At the PET-MAD-S 1.6+D3(BJ) (machine-learned potential) level, In5PAs3Sb (Imm2, orthorhombic) shows a volume per atom of 28.6 Å³ per atom.
At the r²SCAN level, ordered Zn0.75Cd0.25P2 (P1, triclinic) shows a volume per atom of 20.5 Å³ per atom.
According to MACE-MPA-0 (machine-learned potential), BaCuSn3 (I4mm, tetragonal) (-0.5% (100) biaxial strain) has a volume per atom of 27.4 Å³ per atom.
According to PBEsol, NbVF6 (I4/mmm, tetragonal) (under uniaxial strain of +1% in the [110] direction) has a volume per atom of 15.9 Å³ per atom.
According to rVV10, ordered Nb2Te0.75Se0.25 (I4mm, tetragonal) has a volume per atom of 22.0 Å³ per atom.
At the PET-MAD-S 1.6 (machine-learned potential) level, BeAgAuGeS4 (I-4, tetragonal) shows a volume per atom of 19.5 Å³ per atom.
At the PBE0+SOC level, GaInAsSb (P3m1, trigonal) (+0.75% (11-20) biaxial strain) shows a volume per atom of 29.0 Å³ per atom.
According to BEEF-vdW, Pt5S3Se5Te2 (P3m1, trigonal) (at a pressure of 4 GPa) has a volume per atom of 20.4 Å³ per atom.
According to PBEsol, ordered Nb2In0.5Ga0.5 (C2/m, monoclinic) has a volume per atom of 17.7 Å³ per atom.
At the WC level, Nb2VRh (P4/mmm, tetragonal) (+4.5% (001) biaxial strain) shows a volume per atom of 16.2 Å³ per atom.
According to r²SCAN, AlBAs2 (P-4m2, tetragonal) (-0.5% (001) biaxial strain) has a volume per atom of 18.0 Å³ per atom.
At the PET-OMat-S (machine-learned potential) level, Ga5AlN2P4 (P3m1, trigonal) shows a volume per atom of 17.7 Å³ per atom.